Calculated properties

An O atom (bonded to 2 In, 1 Ga and 1 Zn; to 1 In, 1 Ga and 2 Zn without the defect; 3.54 Å from the defect) at an O vacancy (charge +2; the missing O was bonded to 2 In and 2 Zn; nearest metals In at 2.2 Å, In at 2.4 Å, Zn at 2.7 Å, Zn at 2.9 Å and Zn at 3.1 Å) in a-InGaZnO₄ cooled at a rate of 270 × 10¹² K/s was studied in DFT-r2SCAN (remark: such values missed their lab check; a learned potential made the glass), where its ¹⁷O quadrupole coupling constant (C_Q) equals -2.17 MHz and its electric field gradient asymmetry parameter equals 0.31.